Calculated properties

r2SCAN+D3(BJ) run on As₂CdGa₂ (space group Cmmm, #65) finished: density of states N(E) averaged over approximately EF ± 0.2 eV = 0.360 states/eV per atom
GGA-PBEsol run on CoRuCuAl (space group I-4m2), on the lattice of CoNiCuAl finished: average nearest-neighbour interatomic distance = 2.496 Å, ⟨d⟩ from the Ru site to its 12 NNs = 2.513 Å